First-principles data

According to RPBE//rev-vdW-DF2, the step in which adsorbed MoO2Br2 and adsorbed Si react to give adsorbed MoO2Br and adsorbed SiBr on Mo(111) (remark: a reactant or product has no intact minimum) has an activation barrier with respect to the separately adsorbed reactants of 0.80 eV. According to optB88-vdW//rev-vdW-DF2, the step in which adsorbed C2H4 and adsorbed O react to give adsorbed CH2CH and adsorbed OH on Cu(111) (remark: the same calculation in rev-vdW-DF2 missed its lab check) has an activation barrier with respect to the separately adsorbed reactants of 1.06 eV.